Computed values

DFT-LDA run on a 5-layer stack of WS2 in AbA CaC AcA BaB AbA stacking, sites lettered from the bottom, anions in capitals (remark: not checked against measurements) finished: VBM relative to the vacuum level above = -5.218 eV, energy of the conduction band bottom with the top-side vacuum level set to zero = -4.293 eV
RPBE run on NiAl (CsCl prototype), Σ5 (310)[001] symmetric tilt GB, Cl on Al site, one solute atom per 0.78 nm² (remark: not checked against measurements; a lower, rearranged form isn't counted) finished: Rice-Wang change in work of separation per solute atom, solute left in its as-cleaved position (negative if embrittling) = -2.88 eV
HSE06 on r2SCAN geometries run on amorphous indium-gallium oxide (2:1 In:Ga), In atom (neighbours O at 2.06, 2.08, 2.15, 2.21, 2.25 and 2.57 Å; nearest metal In at 3.11 Å; 5.37 Å from the defect) at an O vacancy (charge +1; the missing O was bonded to 3 In and 1 Ga; nearest metals In at 1.9 Å, In at 2.1 Å, Ga at 2.2 Å, In at 2.7 Å and Ga at 3.3 Å) (remark: not checked against measurements; a learned potential made the glass; this method's Ga and In couplings were 30 to 70% too small in two measured radicals; the isotropic part lacks core polarization; this form is never the stable one in HSE06) finished: isotropic hyperfine constant A_iso of ¹¹⁵In = 46.7 MHz, smallest-magnitude principal value of the ¹¹⁵In hyperfine tensor = 44.6 MHz, A_mid(¹¹⁵In) (hyperfine principal value of intermediate magnitude) = 44.9 MHz, principal value of A(¹¹⁵In) with the largest magnitude = 50.5 MHz
LAK + Boltzmann transport run on Al-terminated L12 Al3Sc(211) with a flat, clean surface, primitive surface cell (remark: the same calculation in r2SCAN missed its lab check on pure metals) finished: complement of the specularity parameter, 1 - p (0 for specular scattering) = 0.646, Δρ·d per surface, thick-film limit, averaged over current directions = 15.44 μΩ cm nm, one surface's contribution to (ρ − ρ_0)d in a thick film with current along [01-1] = 12.06 μΩ cm nm, one surface's contribution to (ρ − ρ_0)d in a thick film with current along [1-1-1] = 18.84 μΩ cm nm, surface diffuseness 1 − p of the unrelaxed structure (0 = fully specular) = 0.671, resistivity size-effect coefficient per surface, Δρ × t, thick-film limit, diffuse limit (p = 0) = 23.91 μΩ cm nm
PBE0-D3(BJ) run on gaseous MoEt5 finished: shortest Mo-C bond length (center to ligand) = 2.123 Å, longest Mo–C coordination distance at the Mo center = 2.154 Å, q_IAO of the central Mo = 1.12 e, Bader charge of the central Mo atom = 1.63 e
TASK run on defect complex V_O + 2 H near the heterointerface of an amorphous Al2O3 film on amorphous InGaZn4O7, 6.4 Å into the amorphous InGaZn4O7 from interface 1 (remark: one site in one model; the passivant doesn't stay bonded at the defect; a nearby site is lower; a lower state of another sort isn't counted; includes a wider rearrangement of the stack; the same calculation in HSE06 missed its lab check) finished: ε(+4/+2) − E_VBM, a-InGaZn4O7 = 1.25 eV
PBE0-D3(BJ)//ωB97X-D3(BJ) run on entrance-channel complex of the gas-phase MoCl5 + Si(CH3)(OSiH3)3 → Mo(CH3)Cl4 + SiCl(OSiH3)3 reaction, doublet; second reactant: a molecular model of a methyl; surface modeled: a low-k organosilicate (remark: not checked against measurements) finished: H_rel (298 K, separated reactants as zero) = -38.4 kJ mol⁻¹
r2SCAN ΔSCF run on InGaZnO4 (amorphous, quench rate = 270 K/ps), Zn atom (neighbours O at 1.90, 2.03 and 2.09 Å; H at 1.60 Å; nearest metal Zn at 2.60 Å; 1.6 Å from the defect) at an O vacancy holding one H (charge -1; as H on metal; the missing O was bonded to 1 In, 1 Ga and 2 Zn; nearest metals Zn at 1.8 Å, In at 2.0 Å, Ga at 2.2 Å, Zn at 2.3 Å and In at 3.4 Å) (remark: not checked against measurements; a learned potential made the glass; it may ionize in a larger cell; metals trap two of the electrons, and in HSE06 such forms are almost never as stable as charge +1; includes a lasting rearrangement of the glass; without the cell's charged background, about 0.2 eV higher per unit of positive charge) finished: ΔBE(Zn 2p) relative to the Zn mean in the defect-free film = 0.01 eV
r2SCAN on r2SCAN+rVV10 geometries run on bare Mo(110), Ge atom (in GeH; bonded to H, and to 4 Mo of the surface) of reacted GeH4 (split into GeH (on Mo) and 3 × H (on Mo)), coverage 0.89 per nm² (remark: other products may be lower) finished: initial-state Bader charge of Ge (no core hole) = -0.12 e, Bader charge of Ge with the core hole (hole charge included) = -0.36 e, number of electrons gained by the adsorbate on core-hole formation from Bader analysis, which overestimates the charge transfer = 1.17
PBEsol (partly with r2SCAN force constants) + T-matrix and Boltzmann transport run on zinc-blende aluminum monophosphide, O_P, charge -1, O relaxed off the site, no free-carrier scattering (remark: the same calculation in r2SCAN missed its lab check on dopants that give free carriers; the defect's scattering is probably a little low) finished: defect concentration at which κ_latt(300 K) is 10% below its defect-free value = 8e+18 per cm³, defect concentration at which κ_latt(300 K) is 50% below its defect-free value = 1.1e+20 per cm³
transition-state theory on HSE06-D3(BJ)//r2SCAN+rVV10 run on AlN(0001) with θ(NH2) = 0.75 and θ(NH3) = 0.25 per top-layer Al atom, reaction N-H* + RuCpEt(CO)2 → N-Ru(C5H5)(CO)2* + C2H6 (RuCpEt(CO)2 = dicarbonyl(cyclopentadienyl)(ethyl)ruthenium), 1.00 nm² cell, gas at 10 Pa (remark: r2SCAN+rVV10 missed its lab check on sticking probabilities; a lower path may exist; the polar slab has an unscreened field; with estimated vibrations) finished: log10 of the forward rate constant from the adsorbed state (s⁻¹) at 250 °C = -13.9
r2SCAN+rVV10//rev-vdW-DF2 run on the reaction cyclo[C(C(C)(CH3))CHCHC(CH)CHCH]* + O* → cyclo[C(C(C)(CH3))CHCHC(C)CHCH]* + OH* on Ru(10-11) (remark: not checked against measurements) finished: reaction energy for separately adsorbed reactants and products = 0.38 eV
RPBE-D3//r2SCAN+rVV10 run on TiI4/α-quartz SiO2(0001), geminal silanol density 9.7 nm⁻², coverage 0.70 per nm², intact (remark: the same calculation in r2SCAN+rVV10 missed its lab check) finished: adsorption energy (negative if bound) = -0.47 eV
transition-state theory on optB88-vdW//r2SCAN+rVV10 (no better than guessing on published processes) run on bare Mo(110) vs. amorphous Si3N4 (4.3 nm⁻² NH2, 4.3 nm⁻² NH), initial uptake of MoO2Br2 after the inhibitor bis(dimethylamino)dimethylsilane (100 Pa; a full layer wherever it stays), precursor at 10 Pa (remark: r2SCAN+rVV10 missed its lab check on sticking probabilities; first steps on ideal surfaces, not a film's selectivity; one patch of a glass that a learned potential made; the slab has a lower form; this approach missed its lab check on selectivity; uptake on Mo(110) is rough) finished: log10(R_Mo(110)/R_Si3N4) for uptake at 250 °C = 0.0, log10(R_Mo(110)/R_Si3N4) for uptake at 400 °C = 0.0, log10(R_Mo(110)/R_Si3N4) for uptake at 550 °C = 0.1
harmonic transition-state theory on rev-vdW-DF2 run on Ta(CH3O)2(NH3)* dissociation into Ta(CH3O)(NH3)* + CH3O* on the nitrogen-terminated (10-11) surface of ε-TaN (remark: this method missed its lab check on barriers) finished: decadic logarithm of the forward rate coefficient in s⁻¹ at 200 °C = 5.2, decadic logarithm of the forward rate coefficient in s⁻¹ at 300 °C = 6.7, decadic logarithm of the forward rate coefficient in s⁻¹ at 400 °C = 7.7, log10 of the backward rate constant in site⁻¹ s⁻¹ at 300 °C and unit coverages = 4.2
PBE0-D3(BJ) run on gas-phase reaction cyclo[C(CH3)CH2CH2CH2CH] → cyclo[C(CH3)CHCH2CH2CH] + H (remark: not checked against measurements) finished: ΔH_rxn at 298 K = 336.7 kJ mol⁻¹, molar reaction entropy at 298 K, 1 bar = 126 J/(mol K)